Within HSE06 ΔSCF on r²SCAN+rVV10 geometries, a C atom (in C8H11O2Si; bonded to H and 2 C; one of 5 alike) of the adsorbed product of the step N-H* + SiPh(OMe)3 → N-SiPh(OMe)2* + MeOH on β-Si3N4(0001) with 6.0 NH2 and 6.0 NH per nm² (coverage 0.67 per nm²) (remark: not checked against measurements; the product may have lower forms) is found to have a core-level C 1s binding-energy shift (relative to C bonded to H and 2 C in gaseous SiPh(OMe)3, 1.39 and 1.40 Å from its heavy neighbours) of -1.07 eV.